When cubic CuS [No. 225] is calculated with BLYP, the density of states within about 0.4 eV of the Fermi level is 0.607 states/eV per atom and the highest zone-centre vibration of the computed cell is 259.7 cm⁻¹.